Simulation summary

[harmonic transition-state theory on optB88-vdW//rev-vdW-DF2] Al(N(CH3)3)* → Al* + N(CH3)3* on the Ru(0001) surface (remark: the same calculation in rev-vdW-DF2 missed its lab check on barriers): log10 kf(200 °C) in s⁻¹ = 2.4, log10 kf(300 °C) in s⁻¹ = 4.3, log10 kf(400 °C) in s⁻¹ = 5.7, 300 °C reverse rate constant per site at unit coverages, log10(k/s⁻¹) = 7.2
[harmonic transition-state theory on r2SCAN+rVV10//rev-vdW-DF2] reaction cyclo[C(CF3)CHC(CF3)OSiO]* → SiOC(CF3)(CHC(CF3)(O))* on Ir(211) (remark: the same calculation in rev-vdW-DF2 missed its lab check on barriers): log10 kf(200 °C) in s⁻¹ = 6.4, log10 kf(300 °C) in s⁻¹ = 7.5, log10 kf(400 °C) in s⁻¹ = 8.2, log₁₀ of the backward rate constant kb (s⁻¹) at 300 °C = 7.0
[harmonic transition-state theory on RPBE//rev-vdW-DF2] the reaction RuF5* + AlCl2* → RuF4* + AlCl2F* on Al-terminated RuAl(100): common logarithm of the rate constant of the forward reaction in s⁻¹ per site, at 200 °C and unit coverages = 5.6, common logarithm of the rate constant of the forward reaction in s⁻¹ per site, at 300 °C and unit coverages = 6.9, common logarithm of the rate constant of the forward reaction in s⁻¹ per site, at 400 °C and unit coverages = 7.8, 300 °C reverse rate constant per site at unit coverages, log10(k/s⁻¹) = -14.2
[harmonic transition-state theory on r2SCAN+rVV10//rev-vdW-DF2] the reaction CHCC* → CH* + C2* on Mo/Si-terminated tetragonal MoSi2(110) (remark: the same calculation in rev-vdW-DF2 missed its lab check on barriers; the saddle has no imaginary mode on a rigid slab; a much lower path may exist): log10 kf(200 °C) in s⁻¹ = -1.2, log10 kf(300 °C) in s⁻¹ = 1.2, log10 kf(400 °C) in s⁻¹ = 2.8, 300 °C reverse rate constant per site at unit coverages, log10(k/s⁻¹) = -8.3
[harmonic transition-state theory on optB88-vdW//rev-vdW-DF2] the reaction SiI2OC(CH3)(CHC(CH3)(O))* → SiIOC(CH3)(CHC(CH3)(O))* + I* on Si-terminated PtSi(011) (axes b < a < c) (remark: the same calculation in rev-vdW-DF2 missed its lab check on barriers): log10 kf(200 °C) in s⁻¹ = 10.9, log10 kf(300 °C) in s⁻¹ = 11.2, log10 kf(400 °C) in s⁻¹ = 11.5, 300 °C reverse rate constant per site at unit coverages, log10(k/s⁻¹) = 7.9
[harmonic transition-state theory on r2SCAN+rVV10//rev-vdW-DF2] *N(CH3)2 → *CH3NCH2 + *H on Al3Ti(110) (Al-terminated) (remark: the same calculation in rev-vdW-DF2 missed its lab check on barriers): log10 kf(200 °C) in s⁻¹ = 0.4, log10 kf(300 °C) in s⁻¹ = 2.6, log10 kf(400 °C) in s⁻¹ = 4.1, 300 °C reverse rate constant per site at unit coverages, log10(k/s⁻¹) = 10.0
[harmonic transition-state theory on r2SCAN+rVV10//rev-vdW-DF2] formation of Mo(NH2)* and N(CH3)2* from Mo(N(CH3)2)(NH2)* on the Mo/N-terminated (001) facet of β-phase Mo2N (remark: the same calculation in rev-vdW-DF2 missed its lab check on barriers; the saddle has no imaginary mode on a rigid slab; an earlier saddle may be higher): log10 kf(200 °C) in s⁻¹ = 0.1, log10 kf(300 °C) in s⁻¹ = 2.3, log10 kf(400 °C) in s⁻¹ = 3.9, 300 °C reverse rate constant per site at unit coverages, log10(k/s⁻¹) = 10.4
[harmonic transition-state theory on rev-vdW-DF2] carbon-depositing step CHC* → CH* + C* on silicon-terminated TaSi2(10-12) (remark: this method missed its lab check on barriers): log10 kf(200 °C) in s⁻¹ = 2.0, log10 kf(300 °C) in s⁻¹ = 4.0, log10 kf(400 °C) in s⁻¹ = 5.4
[harmonic transition-state theory on RPBE//rev-vdW-DF2] MoO2Br2* + Al* -> MoO2Br* + AlBr* on Mo (111): common logarithm of the rate constant of the forward reaction in s⁻¹ per site, at 200 °C and unit coverages = 5.0, common logarithm of the rate constant of the forward reaction in s⁻¹ per site, at 300 °C and unit coverages = 6.3, common logarithm of the rate constant of the forward reaction in s⁻¹ per site, at 400 °C and unit coverages = 7.3, 300 °C reverse rate constant per site at unit coverages, log10(k/s⁻¹) = 3.4
[harmonic transition-state theory on optB88-vdW//rev-vdW-DF2] elementary step CH2CH* → C2H2* + H* on the Si-terminated (011) surface of MnP-type RhSi (axes b < a < c) (remark: the same calculation in rev-vdW-DF2 missed its lab check on barriers): log10 kf(200 °C) in s⁻¹ = -0.6, log10 kf(300 °C) in s⁻¹ = 1.5, log10 kf(400 °C) in s⁻¹ = 3.0, 300 °C reverse rate constant per site at unit coverages, log10(k/s⁻¹) = 3.1
[harmonic transition-state theory on rev-vdW-DF2] the reaction TiBr4* + H* → TiBr3* + HBr* on Si/Ti-terminated C54-TiSi2(131) (axes a < b < c) (remark: this method missed its lab check on barriers; probably too high; only an estimate, as no saddle converged): common logarithm of the rate constant of the forward reaction in s⁻¹ per site, at 200 °C and unit coverages = 0.8, common logarithm of the rate constant of the forward reaction in s⁻¹ per site, at 300 °C and unit coverages = 3.2, common logarithm of the rate constant of the forward reaction in s⁻¹ per site, at 400 °C and unit coverages = 5.0, 300 °C reverse rate constant per site at unit coverages, log10(k/s⁻¹) = 13.1
[harmonic transition-state theory on optB88-vdW//rev-vdW-DF2] reaction ScCpCl* → Sc(Cp)* + Cl* on Sc/Si-terminated ScSi(010) (axes c < a < b) (remark: the same calculation in rev-vdW-DF2 missed its lab check on barriers; the program warned about an electronic state): log10 kf(200 °C) in s⁻¹ = 3.9, log10 kf(300 °C) in s⁻¹ = 5.5, log10 kf(400 °C) in s⁻¹ = 6.6, 300 °C reverse rate constant per site at unit coverages, log10(k/s⁻¹) = 12.0
[harmonic transition-state theory on r2SCAN+rVV10//rev-vdW-DF2] *CH2N → *CH2 + *N on the Al/Ni-terminated NiAl(110) facet (remark: the same calculation in rev-vdW-DF2 missed its lab check on barriers): log10 kf(200 °C) in s⁻¹ = -5.9, log10 kf(300 °C) in s⁻¹ = -2.5, log10 kf(400 °C) in s⁻¹ = -0.2, 300 °C reverse rate constant per site at unit coverages, log10(k/s⁻¹) = 1.0
[harmonic transition-state theory on r2SCAN+rVV10//rev-vdW-DF2] the reaction CH3O* → HCHO* + H* on Al/Rh-terminated RhAl(110) (remark: the same calculation in rev-vdW-DF2 missed its lab check on barriers): log10 kf(200 °C) in s⁻¹ = 3.8, log10 kf(300 °C) in s⁻¹ = 5.3, log10 kf(400 °C) in s⁻¹ = 6.4, 300 °C reverse rate constant per site at unit coverages, log10(k/s⁻¹) = 7.4
[harmonic transition-state theory on r2SCAN+rVV10//rev-vdW-DF2] *CH3CH2NHCH3 → *CH3NHCH2CH2 + *H over Ni(111) (remark: the same calculation in rev-vdW-DF2 missed its lab check on barriers): log10 kf(200 °C) in s⁻¹ = 6.4, log10 kf(300 °C) in s⁻¹ = 7.5, log10 kf(400 °C) in s⁻¹ = 8.3, 300 °C reverse rate constant per site at unit coverages, log10(k/s⁻¹) = 7.4, log10 γ at 300 °C, γ = reaction probability per gas-surface collision = 0.0
[harmonic transition-state theory on rev-vdW-DF2] dissociation of adsorbed RhCl(PF3)2 into adsorbed Rh(PF3)2 and Cl on H-precovered Rh(111) (5.1 H atoms per nm²), A = 1.57 nm² (remark: this method missed its lab check on clean surfaces' barriers; it may split as it lands; may be too fast, as any rise to the separated fragments isn't counted): log10 kf(200 °C) in s⁻¹ = 11.8, log10 kf(300 °C) in s⁻¹ = 12.0, log10 kf(400 °C) in s⁻¹ = 12.2